First-principles data

formula	system	theory	remark	initial-state O 1s binding-energy shift (relative to its element's mean in the defect-free film) [eV]	initial-state O 1s binding-energy shift (relative to the same atom without the defect) [eV]
amorphous InGaZnO4 (cooled at 270 K/ps)	O atom (bonded to 1 In, 2 Ga and 1 Zn; 2.98 Å from the defect) at an O vacancy holding one H (charge -1; as H on metal; the missing O was bonded to 2 In and 1 Ga; nearest metals In at 1.8 Å, Ga at 2.1 Å, In at 2.4 Å, In at 3.5 Å and Ga at 3.5 Å)	r²SCAN	not checked against measurements; a learned potential made the glass; it may ionize in a larger cell; metals trap two of the electrons, and in HSE06 such forms are almost never as stable as charge +1; without the cell's charged background, about 0.2 eV higher per unit of positive charge; with the core hole its sign may differ	0.03	-0.11